Simulation summary

Calculations on BaO$_{3}$Pd (P6$_{3}$/mmc) with BEEF-vdW yield a formation energy of -1.52 eV per atom. Calculations on Pb$_{2}$S$_{3}$Zn (Immm) with PET-OMat-S (machine-learned potential) yield a formation energy of -0.47 eV per atom. Calculations on Nb$_{3}$Ru$_{5}$Ti$_{2}$ (P4/mmm) (+1.5% shear strain between [001] and [110]) with HSE yield a density of states within about 0.2 eV of the Fermi level of 0.684 states/eV per atom, an energy relative to the unstrained cell of 0.894 meV/atom and a shear stress of 1.216 GPa. Calculations on C$_{2}$H$_{4}$O$_{2}$SSe (Pc) with TM yield a hole mass (harmonic mean over directions) of 1.641 m_e.